Simulation summary

- Ti2CrN3 in I4/mmm, -2.25% biaxial strain in the (001) plane, other dimensions held: DFT-PBEsol density of states within about 0.2 eV of the Fermi level 0.347 states/eV per atom, spin polarisation near the Fermi level -12.84 %, largest spin moment on one atom 1.910 μB, magnetocrystalline anisotropy (positive for an easy axis) 0.028 meV/atom, magnetocrystalline anisotropy per volume (positive for an easy axis) 0.511 MJ/m³, orbital moment of the most magnetic element -0.034 μB
- L10 AuCu in No. 123, -1.5% biaxial strain parallel to (100): hybrid DFT (HSE06) density of states within about 0.2 eV of the Fermi level 0.206 states/eV per atom, mean Fermi velocity 12.53 10⁵ m/s, energy relative to the unstrained cell 5.309 meV/atom, mean in-plane stress, positive in tension -3.764 GPa
- Nb$_{3}$W$_{2}$Mo$_{3}$ in No. 71, +2% biaxial strain parallel to (001): hybrid DFT (HSE06) density of states within about 0.2 eV of the Fermi level 0.398 states/eV per atom, energy relative to the unstrained cell 15.62 meV/atom, mean in-plane stress, positive in tension 7.512 GPa
- Mo$_{2}$NiPt in No. 25, at 2 gigapascals: r2SCAN+SOC density of states within about 0.2 eV of the Fermi level 0.763 states/eV per atom, mean Fermi velocity 3.398 10⁵ m/s
- In$_{3}$PbBi in No. 11: DFT (r2SCAN) (remark: doubtful) density of states within about 0.2 eV of the Fermi level 0.271 states/eV per atom
- CrVAl in No. 107: optB88-vdW density of states within about 0.2 eV of the Fermi level 0.665 states/eV per atom, mean Fermi velocity 2.718 10⁵ m/s
- NiCo$_{4}$Ge$_{2}$ in No. 166: AM05 density of states within about 0.2 eV of the Fermi level 1.092 states/eV per atom, spin polarisation near the Fermi level -32.91 %, largest spin moment on one atom 0.557 μB
- ZrSnS4 in C2/m: rev-vdW-DF2 density of states within about 0.2 eV of the Fermi level 0.111 states/eV per atom, shear modulus (Hill average) 19.92 GPa, Young's modulus (Hill average) 49.98 GPa, Poisson's ratio (Hill average) 0.254